Calculated properties

| Crystal | Space group | System | Method | Result |
|---|---|---|---|---|
| AlB2-type ZrB2 | P6/mmm | -2.4% equibiaxial strain in (11-20) | r²SCAN | DOS within ~0.2 eV of E_F 0.096 states/eV per atom; isotropically averaged Drude plasma energy 4.621 eV; mean ρ_0 × λ over crystal directions 22.61 10⁻¹⁶ Ω m²; strain-induced change in total energy 23.55 meV atom⁻¹; ⟨σ_∥⟩ (tension positive) -16.08 GPa |
| Zr2NbCN2 | P3m1 | - | GGA-PBE | mean atomic volume 11.9 Å³ per atom |